| Formula | Space group | Method | Remark | Effective mass of electrons [m0] |
|---|---|---|---|---|
| MgHgZn2S4 | P-4m2 | GLLB-SC | - | 0.21 |
| ZnGa6SiN8 | P-42m | DFT (PBEsol) | - | 0.18 |
| AlGaSi2O6 | P31m | DFT (PBEsol) | doubtful | 0.41 |
| SrLa2ZrO6 | R3 | WC | - | 0.61 |
| MgVI3Br | C2/m | rVV10 | doubtful | 1.29 |
| HgGaF4 | P-1 | rVV10 | doubtful | 1.11 |
| HfZrSnS6 | Cm | vdW-DF3-opt1 | - | 0.58 |
| Cs4Br3I | Cmmm | HSE06 hybrid DFT | - | 0.38 |
| LiCd2GaS4 | I-42m | SCAN | - | 0.23 |
| BaAg2SiS2Te2 | C2 | r2SCAN meta-GGA | - | 0.49 |
| Be3Zn2S3Se2 | R3m | r2SCAN meta-GGA | - | 0.40 |
| KRbAl2Te4 | P2/m | DFT (PBEsol) | - | 0.66 |